monoclinic HfO2 [P21/c], Zr on Hf's site next to interstitial Cu, charge 0, spin 1/2, about C1 symmetry, nucleus: Hf with 7 O at 2.07 to 2.27 Å and 1 Cu at 2.72 Å, 3.39 Å from the atom with the most spin; HSE06 (remark: hardly checked against measurements for such a metal; this charge is never the stable one; the isotropic part lacks core polarization); ¹⁷⁷Hf Fermi contact hyperfine interaction -9.09 MHz; ¹⁷⁷Hf dipolar HFC A_dip (A∥ = A_iso + 2A_dip) 2.64 MHz